PW91 run on PbSnCo2Nb2 in P-4m2, tetragonal (remark: doubtful: it includes the strain energy of another functional's geometry) finished: energy of mixing from NbCoSn and NbCoPb in the F-43m structure = 1.188 meV/atom